- cubic GaFeRuCr [F$\bar{4}$3m, No. 216]: SCAN calculated band gap 0.0 eV
- tetragonal Pd$_4$RuFe$_3$Sc$_8$ [I4/mmm, No. 139]: r2SCAN a-axis lattice constant 6.429 Å, unit-cell parameter c 12.80 Å, mass density 6.617 g/cm3, mean nearest-neighbor separation 2.741 Å, minimum distance from Pd to its nearest neighbors 2.829 Å, first-shell Pd bond distance (max.) 3.214 Å
- tetragonal Ga$_2$Ni$_3$IrCo$_2$ [P$\bar{4}$m2, No. 115], +0.75% (001) biaxial strain: PBEsol density of states within about 0.2 eV of the Fermi energy 0.868 states/eV per atom, DOS spin polarization near E$_F$ -45.94 %, largest single-site spin moment (m$_{max}$) 1.478 μB, elastic strain energy 0.905 meV per atom, average in-plane normal stress (+ tensile, − compressive) 1.398 GPa
- tetragonal NiIrFe$_4$Ge$_2$ [P$\bar{4}$m2, No. 115]: r2SCAN (remark: doubtful: it relaxed to a cell whose proportions differ from the given one's by over 8%) magnetic moment per atom 1.4 Bohr magnetons per atom